Computed values

Calculations on trigonal CuCr₄VS₈ [P3m1] with DFT-r2SCAN yield a net moment of 0.0 μB/atom.